RPBE run on oxygen diffusing through bulk ruthenium (remark: the same calculation in r2SCAN missed its lab check) finished: energy penalty for substitutional occupancy by O relative to its most stable state there = 0.17 eV, relative energy of interstitial O, referenced to the most stable O state there = 0.00 eV
RPBE+D4 run on Mo at the coincidence interface of Rh(111) with two sheets of graphene, one solute atom per 0.81 nm², matched at 13:16 surface cells, rotated by 13.9°, graphene strained by -1.6% and -1.6% (remark: not checked against measurements; an idealized interface, with no sites tried inside the graphene; its dispersion energy is unsure; its electronic state is unsure) finished: segregation energy at the most stable site, relative to a substitutional site in bulk Rh (negative = favorable segregation) = -0.40 eV
r²SCAN with semicore states run on amorphous Ga2O3 (a-Ga2O3), O atom (bonded to 3 Ga at 1.83 to 1.92 Å), defect-free, quenched sample 8 (remark: such values missed their lab check; a learned potential made the glass) finished: ¹⁷O quadrupolar coupling constant C_Q = 4.70 MHz
HSE06 at r²SCAN's lattice run on HZO (Pc), Al_Zr-N_O complex, polar orthorhombic phase, Hf and Zr in alternate (001) planes, charge +3, at a 3-fold site of O, C1 symmetry, local vibrational mode: the 2nd highest of 2, an asymmetric O-N-O stretch (remark: its lab check passed, but had no case like this) finished: harmonic wavenumber = 1043 cm-1
GGA-PBEsol run on bare W(110), band of the antisymmetric C-H stretch of CH3 bonded to Si and W (2 modes per cell) at the reacting site after the step SiMe3(NMe2) → SiMe3* + NMe2*, 1.1 nm² cell (remark: the product may have lower forms) finished: mean length of the bonds involved in the stretch = 1.103 Å
r²SCAN molecular dynamics run on initially adsorbate-free p(2×2) asymmetric-dimer Si(100) slab with F added at an areal density of 13.5 nm⁻², one impact of a neutral 25 eV Ne atom, incident along the normal, on a line that passes 0.72 Å from F 1.0 Å above the top and 1.81 Å from Si 0.2 Å below the top, slab at 0 K, depths below the host's highest atom, negative above it (remark: one trajectory, not a mean) finished: E_kin of the slab at 188.3 fs = 9.72 eV, E_kin of the slab at 482.3 fs = 7.53 eV
HSE run on boron carbide (Cm), Sn_C center, on the 2a site with 6 B neighbours at a mean 1.74 Å (remark: the host's gap may be too narrow) finished: trap level Et − Ev (+1/0) = 0.12 eV, donor ionization energy (+1/0) = 3.69 eV
rev-vdW-DF2 run on reaction MoH2Cp2* → MoH2(Cp)* + (Cp)* on Mo(111) (remark: this method missed its lab check; the barrier may be far too high, as the path may not begin at the reactant's lowest pose; it probably has a faster way to split; no saddle, as the path falls straight to the products) finished: apparent barrier along the proposed path, referenced to the gas-phase reactant = -3.90 eV
CCSD(T)//ωB97X-D3(BJ) run on gas-phase dissociative ionization e⁻ + BCl2(Me-amd) → BCl(Me-amd)⁺ + Cl + 2 e⁻, Me-amd: N,N'-dimethylacetamidinato (remark: not checked against measurements) finished: thermochemical reaction threshold ΔE(0 K) = 9.91 eV
r²SCAN ΔSCF on r²SCAN+rVV10 geometries run on dried non-crystalline SiO2 with strained, surface-exposed Si and free OH at an areal density of 1.4 nm⁻², Al atom (in C2H6Al; bonded to 2 C, and to 2 O of the surface) of the adsorbed product of the step O-H* + AlMe3 → O-AlMe2* + CH4, coverage 0.69 per nm² (remark: its lab check passed, but had no case like this; one small patch, and a learned potential made the glass; the surface is metastable, as it has a lower form; its calibration, in a metal, may not carry over; the product may have lower forms) finished: Al 2p3/2 BE (vs. E_vac of the adsorbate-free surface, one-point calibration to experiment) = 79.06 eV
r²SCAN run on zinc-blende gallium(III) phosphide, Cd_Ga-Zn_Ga complex, in its lowest form at each charge (remark: the pair may not be bound; not checked against measurements) finished: relaxation volume for q = -2, EF at the VBM = 8.3 Å³, relaxation volume ΔV_rel of the -2 charge state, Fermi energy at the conduction band edge = 14.4 Å³, minimum dE_f/dε over defect orientations for biaxial tensile strain in the (001) plane, q = -2, EF at the VBM = -54 meV/%, max. slope of formation energy vs. (001) biaxial tensile strain across orientational variants of the defect, q = -2, EF = VBM = -47 meV/%, strain sensitivity of the defect formation energy under [110] uniaxial tensile stress, signed minimum over orientations (q = -2, Fermi level at VBM) = -27 meV/%, strain coefficient of the formation energy (tension positive) for uniaxial loading along [110] with free lateral relaxation, most positive over orientations, charge -2, Fermi level at EV = -23 meV/%
harmonic transition-state theory on RPBE//rev-vdW-DF2 run on reaction Ta((CH3)3CN)(N(CH3)2)3(NH3)* → Ta((CH3)3CN)(HN(CH3)2)(N(CH3)2)2(NH2)* on N-terminated ε-TaN(10-11) (remark: further bonds break past the saddle) finished: log₁₀ of the backward rate constant kb (s⁻¹) at 300 °C = 1.9
r²SCAN+rVV10 run on Ge(111), with one H on each top Ge atom, after adsorbing 1.6 HCl per nm², 1.25 nm² cell (remark: a rebuilt layer, which a real surface needn't reach; from a provisional projection) finished: initial mean ICOHP of intact Ge–Ge backbonds, surface Ge later bonded to 1 added Cl = -5.29 eV, mean ICOHP of remaining germanium–germanium back bonds after the modification at surface Ge attached to 1 added Cl = -5.15 eV
PBE0-D3(BJ) on r²SCAN+rVV10 geometries run on non-crystalline ZnSnO3, reaction Zn-O + H2O → Zn-OH + H-O of one molecule with one Zn-O bond, lowest found in a search over such bonds (remark: barely checked against measurements; a learned potential made the glass; probably about 0.2 eV too low, to judge by coupled cluster on molecules; the search is unsure in glasses with a metal; includes a lasting rearrangement of the glass) finished: reaction barrier measured from the free molecule and the empty glass = 0.04 eV
DD-PBE0 on HSE06 geometries run on monoclinic hafnia, La_Hf-Zr_Hf complex, charge +1, spin 1, about C1 symmetry, nucleus: O with 2 Hf at 2.05 to 2.11 Å, 1 O at 2.10 Å and 1 La at 2.34 Å, 3.36 Å from the atom with the most spin finished: isotropic hyperfine parameter a for ¹⁷O = -26.7 MHz, ¹⁷O anisotropic hfi parameter (A∥ − a)/2 = -40.3 MHz, ¹⁷O NQCC = -8.08 MHz, spin-up minus spin-down electron count in the atom's Voronoi cell = 0.486 electrons
harmonic transition-state theory on RPBE//rev-vdW-DF2 run on the reaction SiH4* + F* → SiH3* + HF* on Rh(111) precovered with 11.9 F per nm², 1.01 nm² cell (remark: it may split as it lands; a lower path, on which other bonds change too, may exist) finished: lg(kf/s⁻¹) at 200 °C, site-normalised, unit coverages = 0.3, lg(kf/s⁻¹) at 300 °C, site-normalised, unit coverages = 2.3, lg(kf/s⁻¹) at 400 °C, site-normalised, unit coverages = 3.8
r²SCAN+rVV10 run on GaN(10-10) terminated by Ga–NH2 and N–H groups (one per surface Ga and N, respectively), reaction N-GaCl2* + NH3 → N-GaCl(NH2)* + HCl (co-reactant's ligand exchange; following N-H* + GaCl3 → N-GaCl2* + HCl; the grafted Ga is bonded to one N and one NH2 of the surface), 0.99 nm² cell (remark: not checked against measurements) finished: ΔE_ads of the pre-reaction complex (negative when bound) = -0.48 eV, reaction energy from separated reactants to separated products = 1.07 eV, final-state energy with the by-product desorbed, referenced to the isolated reactants (best site found) = 0.99 eV, ΔE_rxn from separated reactants to products still adsorbed on the surface = -0.53 eV, desorption energy E_des of the gaseous product = 1.60 eV
r²SCAN on HSE06 geometries run on A-type lanthana, Ti_La center, charge +2, spin 1/2, about Cs symmetry, nucleus: O with 5 La at 2.67 to 2.81 Å and 4 O at 2.96 to 2.97 Å, with the most spin finished: ¹⁷O NQCC = -14.4 MHz, spin-up minus spin-down electron count in the atom's Voronoi cell = 0.808 electrons
r²SCAN run on ditantalum nitride (P-3m1), unsupported 3.92-nm-thick nanosheet with (0001) faces, made, 24 atomic layers, both faces Ta-terminated and cut 1.26 Å above the next N layer, 300 K, current along [11-20], by projection on atomic spheres finished: fraction of the ballistic conductance carried by layer 1 from the top (Ta) = 5.0 %, fraction of the ballistic conductance carried by layer 2 from the top (N) = 0.9 %, fraction of the ballistic conductance carried by layer 3 from the top (Ta) = 5.1 %, fraction of the ballistic conductance carried by layer 4 from the top (Ta) = 4.9 %, fraction of the ballistic conductance carried by layer 5 from the top (N) = 1.0 %, fraction of the ballistic conductance carried by layer 6 from the top (Ta) = 6.7 %
ωB97X-D3(BJ) run on transition state of the gas-phase ligand exchange Rh(EtCp)(chd) + Al(CH3)3 → Rh(CH3)(chd) + Al(EtCp)(CH3)2, singlet path, step 1 of 2; chd: 1,3-cyclohexadiene finished: magnitude of the imaginary vibrational frequency = 117 cm-1, Hirshfeld charge of the first reactant fragment = 0.28 e
LC-ωPBE-D3(BJ)/SMD//B3LYP-D4 run on the aqueous oxidation of the Si-Ge bond of Si(GeH3)(OH)2-GeH3 (a cluster model of SiGe) by H2O2, no further explicit waters, etchant at 1 mol/L, one-step oxidation (remark: this method missed its lab check; the change with temperature is unreliable; ωB97M-V's barriers for Ge and SiGe are far above those from measured etch rates) finished: lg(k/s⁻¹) per bond from Eyring theory at 80 °C and c(etchant) = 1 mol/L = -11.9
LAK on r²SCAN geometries run on amorphous indium zinc oxide with an atomic In:Zn ratio of 2:1, In atom (bonded to 5 O; 2.97 Å from the defect) at interstitial H (charge -1; as H on metal; nearest metals Zn at 1.7 Å, In at 2.1 Å, In at 2.2 Å, In at 3.0 Å and In at 3.0 Å) (remark: such values missed their lab check, which had only other elements; a learned potential made the glass; usually not the lowest form at this charge; the sign means little, as η is near 1) finished: ¹¹⁵In quadrupolar coupling constant C_Q = -152 MHz
HSE06 on r²SCAN+rVV10 geometries run on Pbca ZrO2 with 12.5% Al on the cation sublattice, charge-compensating vacancies on 3.12% of O sites and plane-by-plane dopant filling of adjacent cation planes perpendicular to the polar phase's c axis, stress-free, Zr28Al4O62 cell (remark: not checked against measurements) finished: theoretical Eg (counting any defect levels) = 5.23 eV
ωB97M-V/SMD//B3LYP-D4 run on aqueous cleavage of the Ti-N bond of Ti(NH2)3-NHTi(NH2)3 (a cluster model of a nitrogen-rich nitride of Ti) by H2O2 (keeping its O-O bond), 3 further explicit waters, etchant at 1 mol/L, a path on which the metal first binds the new group (remark: this method missed its lab check; includes the metal's uptake of water; the metal may hold too few waters; forms with a further bridge, which can be much lower, were left out) finished: ΔG‡(TS2, H transfer) measured from the separated reactants at 25 °C = -377.4 kJ/mol, relative Gibbs energy of the third transition state (Ti-O bond formation, 25 °C, separated reactants = 0) = -395.4 kJ/mol, free-energy change from the separated reactants to the third intermediate at 25 °C (scissile bond intact, incoming non-water group coordinated to the metal) = -469.0 kJ/mol
r²SCAN + T-matrix and Boltzmann transport run on wurtzite zinc(II) oxide (P6_3mc), Mn_Zn center, charge +1, 4 unpaired electrons, no free-carrier scattering, 1e20 defects/cm³, averaged over directions (remark: this method missed its lab check on dopants that give free carriers; the defect's scattering is probably a little low; leaves out scattering by the defect's spin or reorientation) finished: lattice thermal conductivity at 300 K with defect scattering from force-constant changes only = 36.0 W/mK
r²SCAN+rVV10 + transition-state theory with a kT/h prefactor run on Si dangling bond back-bonded to three O atoms near the Si(001)/SiO2 interface, model 3, 3.6 Å into the amorphous SiO2 from interface 2, total charge 0, reaction: Si-H + NH3 → Si-NH2 + H2 (remark: one path at one site in one model; the products have a lower arrangement; not checked against measurements) finished: log10(k_rev/s⁻¹) with zero-point energy correction at 125 °C = -8.5, log10(k_rev/s⁻¹) with zero-point energy correction at 400 °C = 0.5
r²SCAN on HSE06 geometries run on alpha-aluminum oxide, C_O-Mg_Al complex, charge -1, spin 1, about C1 symmetry, nucleus: O with 4 Al at 1.85 to 1.97 Å, 2.69 Å from the atom with the most spin (remark: in a test radical the isotropic part was over 25% off the all-electron value) finished: isotropic hyperfine parameter a for ¹⁷O = -15.8 MHz, ¹⁷O anisotropic hfi parameter (A∥ − a)/2 = -3.58 MHz
HSE06 on r²SCAN geometries run on amorphous indium gallium oxide with an atomic In:Ga ratio of 2:1, hydroxyl's O at interstitial H (charge +1) (remark: such values missed their lab check; a learned potential made the glass; some sites include a lasting rearrangement of the glass) finished: mean magnitude of the ¹⁷O quadrupolar coupling constant C_Q over 33 sites = 5.25 MHz, lower end of the range of ¹⁷O C_Q magnitudes across 33 sites = 2.96 MHz, greatest magnitude of C_Q = e²qQ/h for ¹⁷O among 33 sites = 8.06 MHz, 1σ scatter of absolute ¹⁷O C_Q values over 33 sites = 1.30 MHz, site-averaged ¹⁷O quadrupolar coupling magnitude abs(C_Q) over 7 sites bonded to 2 In = 6.57 MHz, 4-site mean of the magnitude of C_Q = eQV_zz/h for O-17 bound to 2 In and 1 Ga = 5.75 MHz
ωB97M-V//ωB97X-D3(BJ) run on product complex of the gas-phase ligand exchange Ni(CH2CHCH2)Cp + Al(N(CH3)2)3 → Ni(N(CH3)2)Cp + Al(CH2CHCH2)(N(CH3)2)2, singlet (remark: not checked against measurements) finished: enthalpy change from the free reactants at 298 K = -108.4 kJ/mol
ωB97X-D3(BJ) run on transition state for the gas-phase protolysis reaction RuCl4 + N2H4 → Ru(NH2NH)Cl3 + HCl, singlet path (remark: spin-contaminated) finished: magnitude of the imaginary vibrational frequency = 903 cm-1, Hirshfeld charge of the first reactant fragment = -0.38 e, magnitude of the net spin population on the first reactant's atoms = 0.01
r²SCAN + Landauer transport run on Ru at the Σ9 (111)/(-1-15)[1-10] asymmetric tilt grain boundary in fcc Cu, substituting for Cu, 3.01 solute atoms per nm² (remark: this method missed its lab check on pure metals' clean boundaries; a lower structure may exist; may not be converged) finished: impurity-induced excess boundary resistance (resistance × area) = 0.196 fΩ m², AR = 0.339 fΩ m², mean reflection coefficient for electrons arriving from the (111) grain = 27.1 %, mean reflection coefficient for electrons arriving from the (-1-15) grain = 28.0 %, Landauer G/A = 0.8131 ×10¹⁵ S/m²
harmonic transition-state theory on RPBE//rev-vdW-DF2 run on reaction ZrCp2* → Zr(cyclo[CCHCHCHCH])(Cp)* + H* on Al-terminated D023-ZrAl3(110) finished: log₁₀ of the forward rate constant kf (s⁻¹) at 200 °C = 3.5, log₁₀ of the forward rate constant kf (s⁻¹) at 300 °C = 5.0, log₁₀ of the forward rate constant kf (s⁻¹) at 400 °C = 6.1